Computed values

| crystal | space group | case | theory | remark | electron effective mass [m_0] |
|---|---|---|---|---|---|
| ordered Ge0.5Sn0.25Si0.25O2 | P1, triclinic | 2 + 2 superlattice | PBE | - | 0.56 |
| CsSnIBr2 perovskite | P4/mmm, tetragonal | - | MS2 | - | 0.07 |
| HfGeO4 | Cmmm, orthorhombic | - | PBEsol | - | 0.34 |
| Cd3STeSe | Pmm2 | 1 + 1 superlattice | GLLB-SC | - | 0.11 |
| ordered Ba0.5Sr0.5ZnNF | P4mm, tetragonal | 1 + 1 superlattice | PBE | - | 0.29 |
| B4AsPSb2 | R3m, rhombohedral | 2 + 2 superlattice | PBEsol | - | 0.32 |
| ordered ZnAl0.5In0.5PS | R3m, rhombohedral | 1 + 1 superlattice | PBEsol | - | 0.15 |
| ordered Hf0.5Zr0.5Cl4 | P2, monoclinic | 1 + 1 superlattice | vdW-DF-cx | - | 4.79 |
| Ba2F2IBr | P2_1/m, monoclinic | 2 + 2 superlattice | PBEsol | - | 0.48 |
| cubic LaAlO3 | Pm-3m, cubic | - | PBEsol+D3 | - | 0.51 |
| ordered Cd0.75Zn0.25Te0.25S0.25Se0.5 | Pm, monoclinic | 1 + 1 superlattice | mBJ | doubtful: the cells may differ in a second way, such as a distortion that only some of them made, so their differences needn't come from the stated change | 0.19 |
| WMoSe2S2 | P-6m2 | 4 + 4 superlattice | GFN1-xTB (tight binding) | doubtful | 0.96 |